## Zr₅Pb₃Sb (space group P6₃/mcm), Mg incorporated on the Pb sublattice, 1 in 12
DFT-PBEsol results
energy of substitution: 1.40 eV

## ordered PbSnSe₁.₅Te₀.₅ (space group Amm2)
DFT-r2SCAN results
hole effective mass mh* harmonically averaged over directions: 0.112 mₑ

## CaIr₂B₂ (space group Fddd)
DFT-PBEsol results
average DOS within approximately ±0.2 eV of the Fermi level: 0.165 states/eV per atom

## zinc-blende InSb (space group F-43m), Pt substituting for In, 1 in 16
SOGGA results
remark: doubtful
energy of substitution: 0.55 eV

## TiTaNbRh (space group F-43m), Mo substituting for Ta, 1 in 8
DFT-r2SCAN results
unit cell dimension a: 6.361 angstrom
average distance from the dopant site to its 8 nearest neighbors: 2.741 angstrom
per-atom volume change ΔV/V0: -0.407 %

## NaLi₂Ba₃SbBi₂ (space group Amm2)
BEEF-vdW results
CBM effective mass: 0.19 mₑ

## BaCuPS₄(100) (space group I4̄), 16.9 Å film
DFT-r2SCAN results
surface energy per unit area: 0.17 J/m2

## Zr₅Sn₃P (space group P6₃/mcm)
DFT-HSE06 results
average DOS within approximately ±0.4 eV of the Fermi level: 0.404 states/eV per atom